Computed values

Q: What does r²SCAN+rVV10 give for ThBi (#225)?
A: The bulk modulus K is 79 GPa.

Task: estimate the r²SCAN+rVV10 result for Sc4SbTe4 (#87).
Answer: bulk modulus K 52 GPa

Task: estimate the r²SCAN+rVV10 result for ErHgIn2 (#123).
Answer: bulk modulus K 73 GPa

Q: What does r²SCAN+rVV10 give for CaZn2Se3 (Cc)?
A: The bulk modulus K is 48 GPa.